{"formula": "hydroxylated monoclinic ZrO2(-111), with 4.5 bridging OH per nm²", "case": "surface Zr atom (bonded to 7 O, and to N of the adsorbate; 1.2 Å below the adsorbate-free surface's top heavy atom) beside the adsorbed product of the step O-H* + SiH2(NEt2)2 → O-SiH2(NEt2)* + HNEt2, coverage 0.75 per nm²", "xc": "PBEsol ΔSCF on r²SCAN+rVV10 geometries", "remark": "its lab check passed, but had no case like this; its calibration, in a metal, may not carry over; the product may have lower forms; less sure for a transition metal in a compound", "Zr 3d5/2 binding energy (referenced to the vacuum level of the adsorbate-free surface, calibrated to one measured line) [eV]": 186.14}